DFT results

r2SCAN predicts that Bi₂WO₆ (BWO) [Aea2] has a hole mass (along b) of 2.1 m_e, a hole mass (along c) of 5.6 m_e and a hole mass (along a) of 6.1 m_e.

r2SCAN gives the calcium phosphide CaP₄ [P2₁/c] a hole mass (at 12° from the normal to the ab plane) of 0.50 m_e, a hole mass (at 12° from a) of 0.51 m_e and a hole mass (along b) of 1.5 m_e.

r2SCAN+rVV10 gives C₄H₅CdN₃O₆ [P2₁/c] a hole mass (along b) of 8.7 m_e, a hole mass (at 3° from the normal to the bc plane) of 17 m_e and a hole mass (at 3° from c) of 28 m_e.

r2SCAN predicts that the bismuth magnesium platinum oxide Bi₂MgPtO₆ [P2₁/c] has a hole mass (at 7° from [10−1]) of 0.77 m_e, a hole mass (at 27° from the normal to the bc plane) of 2.5 m_e and a hole mass (along b) of 4.6 m_e.